First-principles data

LaZrNbN3 [P21/m] by r2SCAN meta-GGA => formation energy -1.62 eV atom⁻¹
IrPdGe2 [Pmn21] by r2SCAN+SOC (remark: doubtful: it includes the strain energy of another functional's geometry) => formation energy -0.40 eV atom⁻¹
V4W3Mn [P4/mmm] by r2SCAN+rVV10 => formation energy -0.08 eV atom⁻¹
Ba2CuZn [Amm2] by MACE-MPA-0 (machine-learned potential) => formation energy -0.09 eV atom⁻¹
Ni2CuAl4 [R3m] by PET-OMat-S (machine-learned potential) => formation energy -0.20 eV atom⁻¹
Co2NiGa3 [P4/mmm] by r2SCAN+rVV10 (remark: doubtful: it includes the strain energy of another functional's geometry) => formation energy -0.25 eV atom⁻¹
CoAuSn4 [P4/mmm] by GGA-PBEsol => formation energy -0.13 eV atom⁻¹
PbTe [P63/mmc] by PET-OMAD-S (machine-learned potential) => formation energy -0.34 eV atom⁻¹ [experiment: PbTe (B1, Fm-3m): formation enthalpy -0.379 eV/atom (298 K)]
Y6TaNbO14 [C2] by GGA-PBEsol => formation energy -3.50 eV atom⁻¹
Pb4SSeTe2 [C2/m] by PET-MAD-S 1.6 (machine-learned potential) => formation energy -0.59 eV atom⁻¹
Sr7CaRu4Ga4 [R3m] by PET-OMAD-S (machine-learned potential) => formation energy -0.19 eV atom⁻¹
KLiPdCl6 [P312] by GGA-PBEsol => formation energy -1.14 eV atom⁻¹
La3Pd2Pt2Ga4 [Immm] by GGA-PBEsol => formation energy -0.90 eV atom⁻¹
Cs2CaSe2 [Ibam] by PET-OMAD-S (machine-learned potential) => formation energy -1.43 eV atom⁻¹
ScHf4Zn5 [P4/mmm] by r2SCAN+SOC (remark: doubtful: it includes the strain energy of another functional's geometry) => formation energy -0.27 eV atom⁻¹
Co2ZnSi [P4/mmm] by r2SCAN+rVV10 => formation energy -0.28 eV atom⁻¹
HfNbPd [P4/nmm] by DFT-LDA (remark: doubtful: it includes the strain energy of another functional's geometry) => formation energy -0.44 eV atom⁻¹
PtPd4Cu4 [I4/mmm] by r2SCAN+rVV10 (remark: doubtful: it includes the strain energy of another functional's geometry) => formation energy -0.09 eV atom⁻¹
V2MoS6 [C2/m] by rVV10 => formation energy -0.91 eV atom⁻¹
MgMo2Ni2Rh [I4mm] by MACE-MPA-0 (machine-learned potential) => formation energy -0.11 eV atom⁻¹
Y6Sn3N2 [I4/mmm] by r2SCAN meta-GGA => formation energy -1.27 eV atom⁻¹
FeCo5Ga6 [Immm] by GGA-PBEsol => formation energy -0.31 eV atom⁻¹
AlVO4 [Cmcm] by r2SCAN-L (remark: doubtful: it includes the strain energy of another functional's geometry) => formation energy -2.78 eV atom⁻¹
AgCuSb [I4/mmm] by MACE-MPA-0 (machine-learned potential) => formation energy 0.05 eV atom⁻¹
MgScRhPt [P-42m] by SCAN (remark: doubtful: it includes the strain energy of another functional's geometry) => formation energy -1.10 eV atom⁻¹
MgAl3Sc2Cd2 [Immm] by DFT-LDA (remark: doubtful: it includes the strain energy of another functional's geometry) => formation energy -0.30 eV atom⁻¹
Zr3NbRu [R3m] by MS-PBEl (remark: doubtful: it includes the strain energy of another functional's geometry) => formation energy -0.23 eV atom⁻¹
ilmenite SnTiO3 by optPBE-vdW => formation energy -2.57 eV atom⁻¹
hexagonal Laves phase YRu2 by r2SCAN meta-GGA => formation energy -0.33 eV atom⁻¹
Mg2LaCo9 [R-3m] by PET-OMat-S (machine-learned potential) => formation energy -0.02 eV atom⁻¹
TlHCl2 [P21/m] by SCAN+rVV10 => formation energy -0.87 eV atom⁻¹
Y3PtZn3Si2 [P-62m] by GGA-PBEsol => formation energy -0.80 eV atom⁻¹